Calculated properties

r2SCAN meta-GGA gives K3Pu2VS6 (C2/m) a net magnetic moment μ of 1.00 μ_B/atom. r2SCAN meta-GGA gives NiSbS (P21/c) a net magnetic moment μ of 0.00 μ_B/atom. r2SCAN meta-GGA predicts that YMn3Si2 (P6/mmm) has a net magnetic moment μ of 0.00 μ_B/atom. r2SCAN meta-GGA predicts that Y<sub>2</sub>HfZn<sub>6</sub> (P6/mmm) has a net magnetic moment μ of 0.06 μ_B/atom. r2SCAN+U+rVV10 gives Ag3WBr2Cl6 (C2/m) a net magnetic moment μ of 0.08 μ_B/atom. r2SCAN meta-GGA predicts that Ti3V2Ga3 (Immm) has a net magnetic moment μ of 0.00 μ_B/atom. r2SCAN meta-GGA gives Ti<sub>4</sub>VAu<sub>3</sub> (P4/mmm) a net magnetic moment μ of 0.12 μ_B/atom. r2SCAN meta-GGA gives Na<sub>3</sub>CoSn<sub>3</sub>S<sub>8</sub> (R-3m) a net magnetic moment μ of 0.00 μ_B/atom. r2SCAN meta-GGA predicts that LiEuBO3 (C2/m) has a net magnetic moment μ of 1.17 μ_B/atom. r2SCAN+rVV10 gives Ag<sub>2</sub>CrV<sub>2</sub>Te<sub>6</sub> (C2/m) a net magnetic moment μ of 0.60 μ_B/atom. r2SCAN meta-GGA predicts that MnPd8Ga2 (C2/m) has a net magnetic moment μ of 0.00 μ_B/atom. r2SCAN meta-GGA gives Ni<sub>3</sub>Co<sub>3</sub>S<sub>8</sub> (R-3m) a net magnetic moment μ of 0.17 μ_B/atom. r2SCAN+rVV10 gives Sr<sub>2</sub>PtBi<sub>2</sub> (C2/m) a net magnetic moment μ of 0.06 μ_B/atom. r2SCAN+rVV10 gives Rb<sub>3</sub>InNp<sub>2</sub>S<sub>6</sub> (C2/m) a net magnetic moment μ of 0.67 μ_B/atom. r2SCAN meta-GGA gives Co<sub>2</sub>Ni<sub>5</sub>Pd<sub>2</sub> (C2/m) a net magnetic moment μ of 0.90 μ_B/atom. r2SCAN+rVV10 gives Ag<sub>2</sub>RuBr<sub>4</sub>F<sub>2</sub> (C2/m) a net magnetic moment μ of 0.00 μ_B/atom. r2SCAN meta-GGA predicts that SrLa<sub>3</sub>V<sub>4</sub>O<sub>16</sub> (P-4m2) has a net magnetic moment μ of 0.04 μ_B/atom. r2SCAN+rVV10 predicts that Na3Ca2USe6 (C2/m) has a net magnetic moment μ of 0.00 μ_B/atom. r2SCAN+U predicts that Ce<sub>3</sub>TiO<sub>7</sub> (Cmcm) has a net magnetic moment μ of 0.18 μ_B/atom. r2SCAN+U gives CdFeTi(PO<sub>4</sub>)<sub>3</sub> (R3c) a net magnetic moment μ of 0.00 μ_B/atom. r2SCAN meta-GGA predicts that CeCuPH (P-3m1) has a net magnetic moment μ of 0.00 μ_B/atom. r2SCAN meta-GGA gives URuB<sub>4</sub> (Cmmm) a net magnetic moment μ of 0.00 μ_B/atom. r2SCAN meta-GGA predicts that YZr<sub>3</sub>Fe<sub>8</sub> (R3m) has a net magnetic moment μ of 1.18 μ_B/atom. r2SCAN meta-GGA predicts that NaLi<sub>2</sub>NpO<sub>4</sub> (Cm) has a net magnetic moment μ of 0.00 μ_B/atom.